DFT results

rVV10 run on C4MnNS5 (#15), external pressure of 4 GPa finished: longest distance from Mn to its first shell of neighbours = 1.833 Å, change in volume = -18.61 %
r2SCAN meta-GGA run on TiMnO4 (#14), (001) plane strained biaxially by -2% finished: longest distance from Mn to its first shell of neighbours = 1.905 Å, strain normal to the (001) plane = 1.506 %
r2SCAN meta-GGA run on V2MnSn5Si (#5), (001) plane strained biaxially by +3.6% finished: longest distance from Mn to its first shell of neighbours = 3.276 Å, strain normal to the (001) plane = -3.281 %
r2SCAN meta-GGA run on Mn6B2Si (#71) finished: longest distance from Mn to its first shell of neighbours = 2.680 Å
HSE06 hybrid DFT run on Mg2Mn2S3Se (#8), under uniaxial strain of +3% in the [001] direction finished: longest distance from Mn to its first shell of neighbours = 2.539 Å, mean transverse strain = -0.969 %
DFT (PBEsol) run on HfMnCoPt (#47), (001) plane strained biaxially by +0.5% finished: longest distance from Mn to its first shell of neighbours = 2.797 Å, strain normal to the (001) plane = -0.547 %
DFT (PBEsol) run on NaMnO2 (#13), under uniaxial strain of -0.75% in the [001] direction finished: longest distance from Mn to its first shell of neighbours = 1.921 Å, mean transverse strain = 0.167 %
r2SCAN meta-GGA run on Zr8MnNi (#12), under uniaxial strain of -0.75% in the [010] direction finished: longest distance from Mn to its first shell of neighbours = 2.828 Å, mean transverse strain = 0.236 %
r2SCAN meta-GGA run on TaMnNi5Rh (#47), under uniaxial strain of -0.8% in the [010] direction finished: longest distance from Mn to its first shell of neighbours = 2.585 Å, mean transverse strain = 0.232 %
DFT (PBEsol) run on Mn5In (#65), under uniaxial strain of -1% in the [010] direction finished: longest distance from Mn to its first shell of neighbours = 2.716 Å, mean transverse strain = 0.330 %
r2SCAN meta-GGA run on MnFeCo2Ni4 (#25), (001) plane strained biaxially by -3% finished: longest distance from Mn to its first shell of neighbours = 2.580 Å, strain normal to the (001) plane = 4.388 %
DFT (PBEsol) run on Mg3MnO4 (#47) finished: longest distance from Mn to its first shell of neighbours = 2.181 Å